Task: estimate the r2SCAN result for Cu substituting for Zn (CuZn) (8-fold site) in Ca$_5$Zn$_3$ (space group No. 69) (1 in 12).
Answer: density of states within about 0.4 eV of the Fermi energy 0.794 states/eV per atom